glassy aluminum strontium oxide (Sr/(Al+Sr) = 0.4); r2SCAN+rVV10 (remark: a learned potential made the glass); phonon heat capacity C$_v$(500 K) in the harmonic approximation: 0.690 J/g·K; phonon heat capacity C$_v$(600 K) in the harmonic approximation: 0.719 J/g·K
glassy SiAlON (30 at.% Si, 8.9 at.% Al, 36.7 at.% O and 24.4 at.% N); DFT (r2SCAN) (remark: a learned potential made the glass); form. energy: -2.104 eV atom⁻¹
glassy HfSiO (atomic ratio Hf:Si:O = 16.7:16.7:66.7), antisite silicon on the hafnium site (SiHf); hybrid DFT (HSE06) (remark: this method failed its lab check; a learned potential made the glass); site-to-site spread (1σ) of the (0/-2) transition level above the valence band maximum: 0.28 eV
amorphous La61Zr39 oxide; r2SCAN+rVV10 (remark: a learned potential made the glass); mean Born charge of La: 4.18 e; mean Born charge of O: -2.65 e; mean Born charge of Zr: 4.97 e
glassy IGZO (In:Ga:Zn = 63:27:10); r2SCAN+rVV10 (remark: a learned potential made the glass); minimum thermal conductivity at 300 K (Cahill-Pohl model): 0.91 W/mK; Cahill-Pohl lower limit to the thermal conductivity at high T: 1.0 W/mK; v$_L$: 4.95 km/s; transverse sound velocity: 2.53 km/s
amorphous Al39La37Mg24 oxide; r2SCAN+rVV10 (remark: a learned potential made the glass; this method failed its lab check; its conductivities tend to be low); harmonic (Allen-Feldman) thermal conductivity at 100 K: 0.406 W/mK; harmonic (Allen-Feldman) thermal conductivity at 150 K: 0.583 W/mK; harmonic (Allen-Feldman) thermal conductivity at 200 K: 0.709 W/mK; harmonic (Allen-Feldman) thermal conductivity at 250 K: 0.796 W/mK; harmonic (Allen-Feldman) thermal conductivity at 400 K: 0.932 W/mK; harmonic (Allen-Feldman) thermal conductivity at 500 K: 0.974 W/mK
glassy titanium tantalum niobium oxide (Ta/(Ti+Ta+Nb) = 0.33, Nb/(Ti+Ta+Nb) = 0.06); r2SCAN+rVV10 (remark: a learned potential made the glass); minimum thermal conductivity at 300 K (Cahill-Pohl model): 0.97 W/mK; Cahill-Pohl lower limit to the thermal conductivity at high T: 1.1 W/mK; v$_L$: 5.07 km/s; transverse sound velocity: 2.73 km/s
amorphous Ge18Sb11Si10Te61; r2SCAN with HSE06's shift (remark: a learned potential made the glass); refractive index n at λ = 1550 nm: 4.093
glassy Se-Ge-Te (32 at.% Ge and 29 at.% Te, balance Se); r2SCAN+rVV10 (remark: a learned potential made the glass); mean Born charge of Ge: 2.29 e; mean Born charge of Se: -1.54 e; mean Born charge of Te: -0.49 e
amorphous Ti49Ge34Al17 oxide; r2SCAN+rVV10 (remark: a learned potential made the glass); mean Born charge of Al: 3.11 e; mean Born charge of Ge: 3.80 e; mean Born charge of O: -2.15 e; mean Born charge of Ti: 4.68 e
amorphous Ta75La25 oxide; r2SCAN+rVV10 (remark: a learned potential made the glass); density d: 7.59 g/cm3
glassy ZTO (Zn:Sn = 74:26); r2SCAN+rVV10 (remark: a learned potential made the glass); high-frequency dielectric constant: 4.32; ε$_s$: 14.0
amorphous In65Zn22Zr13 oxide; r2SCAN with HSE06's shift (remark: a learned potential made the glass); refractive index n at λ = 633 nm: 2.100
glassy HfAlSiON (25.8 at.% Hf, 7.9 at.% Al, 6 at.% Si, 30.2 at.% O and 30.2 at.% N); r2SCAN+rVV10 (remark: a learned potential made the glass; this method failed its lab check; its conductivities tend to be low); harmonic (Allen-Feldman) thermal conductivity at 100 K: 0.349 W/mK; harmonic (Allen-Feldman) thermal conductivity at 150 K: 0.490 W/mK; harmonic (Allen-Feldman) thermal conductivity at 200 K: 0.606 W/mK; harmonic (Allen-Feldman) thermal conductivity at 250 K: 0.696 W/mK; harmonic (Allen-Feldman) thermal conductivity at 400 K: 0.851 W/mK; harmonic (Allen-Feldman) thermal conductivity at 500 K: 0.902 W/mK
glassy niobium lanthanum titanium oxide (La/(Nb+La+Ti) = 0.37, Ti/(Nb+La+Ti) = 0.24); r2SCAN+rVV10 (remark: a learned potential made the glass; this method failed its lab check; its conductivities tend to be low); harmonic (Allen-Feldman) thermal conductivity at 600 K: 0.892 W/mK
glassy zirconium silicon aluminum oxide (Si/(Zr+Si+Al) = 0.21, Al/(Zr+Si+Al) = 0.07); r2SCAN+rVV10 (remark: a learned potential made the glass); phonon heat capacity C$_v$(500 K) in the harmonic approximation: 0.611 J/g·K; phonon heat capacity C$_v$(600 K) in the harmonic approximation: 0.636 J/g·K